Calculated properties

Q: What does r2SCAN+rVV10 give for ZrNb2SbTe6 (I4/mmm)?
A: The formation energy per atom is -0.59 eV per atom.

Task: estimate the r²SCAN result for ZrWCo intermetallic (Imma).
Answer: formation energy per atom -0.06 eV per atom

Task: estimate the HSE result for CuAsTeSe (Pnma).
Answer: formation energy per atom -0.09 eV per atom

Measurements on ZrN (Fm-3m) find a formation enthalpy of -87 kcal/mol (298 K).
Task: estimate the r2SCAN+rVV10 result for ZrN (P63/mmc).
Answer: formation energy per atom -2.04 eV per atom

Task: estimate the r²SCAN result for LiUN2 (I41/amd).
Answer: formation energy per atom -1.43 eV per atom

Q: What does r²SCAN give for the titanium tungsten rhenium nitride Ti2WReN4 (P-6m2)?
A: The formation energy per atom is -0.92 eV per atom.

Task: estimate the r²SCAN result for Hf3Mo intermetallic (Fm-3m).
Answer: formation energy per atom 0.15 eV per atom

Q: What does r²SCAN give for AcPb3 intermetallic (Pm-3m)?
A: The formation energy per atom is -0.52 eV per atom.

Q: What does r2SCAN+rVV10 give for Zr3SeS5 (Cm)?
A: The formation energy per atom is -1.64 eV per atom.

Task: estimate the r2SCAN+D4 result for MgHfTe2IBr (P3m1).
Answer: formation energy per atom -1.22 eV per atom

Task: estimate the r²SCAN result for the lanthanum platinum oxide La2Pt2O7 (Fd-3m).
Answer: formation energy per atom -2.08 eV per atom

Q: What does r²SCAN give for silicon ditelluride (SiTe2) (I4_1/acd)?
A: The formation energy per atom is -0.10 eV per atom.